Computed values

Within PBE+SOC, MoSiC2 [R3m] is found to have a theoretical electronic band gap of 0.00 eV.
NbTa3C4 [Cmmm] was studied in WC, where its theoretical electronic band gap equals 0.00 eV.